Calculated properties

| compound | symmetry | system | method | remark | result |
|---|---|---|---|---|---|
| tetragonal Na4RhO4 | I4/m | - | DFT (PBE) | - | E_form -1.23 eV/atom |
| Hf4Se3S5 | - | sheet | HSE06@PBE | - | valence band maximum below the vacuum level 6.31 eV |
| YScPt2Ga10 | Pmmm | - | optB88-vdW | - | theoretical bandgap energy 0.00 eV |
| ScAlP2 | P3m1 | - | GW (G0W0@PBE) | - | theoretical smallest valence-to-conduction band gap at the same k-point 2.720 eV |
| Sn2GeSiO8 | Cmmm | +0.75% uniaxial strain along [010] | SevenNet-l3i5+D3(BJ) (machine-learned potential) | - | average volume per atom 10.5 Å³ per atom |
| trigonal TiSn2SSe5 | P3m1 | - | r2SCAN+D3(BJ) | - | average volume per atom 24.3 Å³ per atom |
| monoclinic La2ScAlO6 | C2/m | - | r2SCAN meta-GGA | - | harmonic average of the effective mass of holes over crystal directions 1.456 m0 |
| cubic NdVO3 | Pm-3m | using the NdCrO3 cell parameters | r2SCAN+rVV10 | - | magnetic moment 1.00 μB per atom |
| orthorhombic MgHgSeTe | Pmm2 | - | PET-OMAD-S (machine-learned potential) | - | lowest Γ-point phonon frequency excluding acoustic modes (imaginary reported as negative) 23.17 1/cm |
| BaSr2MgGe2O8 | P-3m1 | - | GLLB-SC | doubtful | harmonic average of the effective mass of holes over crystal directions 2.115 m0 |
| cubic PtAu | Fd-3m | - | DFT (PBEsol) | - | E_form 0.03 eV/atom |
| cubic RbKCa2F6 | Fm-3m | - | vdW-DF2 | doubtful | harmonic average of the effective mass of holes over crystal directions 3.810 m0 |